Calculated properties

Q: What does WC give for Sr4Sb2O [I4mm, tetragonal]?
A: The calculated band gap is 0.96 eV.